DFT results

WC run on Zr3GeO8 (I-42m), at 1.5 GPa finished: electron band mass = 1.25 m0
r2SCAN+D3(BJ) run on C10H14O4Pt (P-1), at 1.5 GPa finished: electron band mass = 2.37 m0
r2SCAN run on Pb3GeS4 (Pmn2_1) finished: electron band mass = 0.27 m0
PBEsol+SOC run on Mg2SSe (P3m1) finished: electron band mass = 0.22 m0
rev-vdW-DF2 run on C8H6N2O2Se4 (P-1), +1.6% biaxial strain in the (100) plane (remark: doubtful) finished: electron band mass = 0.78 m0
r2SCAN run on Ba2SrCl6 (P-62m) finished: electron band mass = 0.59 m0
r2SCAN run on Hf2ZrTiO8 (P-42m), +1% biaxial strain in the (001) plane (remark: doubtful) finished: electron band mass = 2.84 m0
LAK run on 2H-YCuO2 (P63/mmc), -1.2% biaxial strain in the (10-10) plane finished: electron band mass = 0.75 m0
rev-vdW-DF2 run on In2AlTeSe2 (Cm), -3% biaxial strain in the (001) plane (remark: doubtful) finished: electron band mass = 0.33 m0
r2SCAN+rVV10 run on P4SO6 (P2_1/c) finished: electron band mass = 1.43 m0
PBEsol run on ScInN2 (P3m1), -1.2% uniaxial strain along [0001] finished: electron band mass = 0.18 m0
GLLB-SC run on CsCu2P (I4_1/amd) finished: electron band mass = 0.53 m0
r2SCAN run on β-FeSi2, -2% biaxial strain in the (010) plane (remark: doubtful: two programs disagree under PBEsol) finished: electron band mass = 5.01 m0
r2SCAN run on Zr3Pt4As4 (I-42m) finished: electron band mass = 0.16 m0
r2SCAN+D3(BJ) run on C14H12O8S4 (P-1) (remark: doubtful) finished: electron band mass = 3.22 m0
PBEsol run on X2-Y2SiO5, +1.5% biaxial strain in the (010) plane, other dimensions held finished: electron band mass = 0.54 m0
PBEsol run on AgZnSeH (R-3m) finished: electron band mass = 0.37 m0
EV93 run on C6H6Se4 (P2_1) finished: electron band mass = 2.23 m0
TASK run on SiBr3 (R-3), on the lattice of SiI3 (remark: doubtful) finished: electron band mass = 3.65 m0
LDA run on RbHg2AlTe4 (I222) finished: electron band mass = 0.18 m0
MS2 run on ZrS2, ultrathin sheet, on the lattice of SnS2 finished: electron band mass = 0.51 m0
r2SCAN+D3(BJ) run on CF4 phase II, at 0.5 GPa finished: electron band mass = 0.66 m0
r2SCAN+D4 run on C2N2Te (Cmce) finished: electron band mass = 1.38 m0
LAK run on Mg2Hg2BeZn3S8 (Pm) finished: electron band mass = 0.25 m0
vdW-DF-C09 run on Mg2HgZnSeTe3 (Amm2) finished: electron band mass = 0.08 m0
TASK run on Zn4SSe3 (Pmm2) finished: electron band mass = 0.18 m0
PBEsol run on CsK2InBr4 (I4/mmm), at 1 GPa finished: electron band mass = 0.44 m0
PBEsol run on LiZnFeO3 (C2) (remark: doubtful: it relaxed to a cell whose proportions differ from the given one's by over 8%) finished: electron band mass = 3.00 m0
HSE06 run on NaAgI6 (P-1), +1.5% biaxial strain in the (001) plane finished: electron band mass = 1.32 m0
PBEsol run on Al2SiO5 (Pnnm), +1.8% shear strain between [100] and [001] (remark: doubtful: the differences between the cells may be largely numerical noise or rounding) finished: electron band mass = 0.44 m0
rev-vdW-DF2 run on Hf3Br2Cl4 (P3m1), -1.5% biaxial strain in the (0001) plane finished: electron band mass = 0.51 m0
LAK run on AgInSe2 (P42/m), +1% uniaxial strain along [100] finished: electron band mass = 0.42 m0